When a free-standing slab model of the anatase (I41/amd) TiO2 (112) surface containing 6 cation layers (Cl substituted for O at 2 Cl per O, 1 O replaced per 29 Å² on each face) is calculated with r2SCAN+rVV10 (remark: not checked against measurements; these methods wrongly put other TiO2 phases below rutile), the energy relative to the bulk rutile (P42/mnm) phase and free HCl and H2O at 0 K is 192.6 meV per cation and the excess energy of the underlying bulk polymorph over bulk rutile (P42/mnm) is -4.3 meV per cation.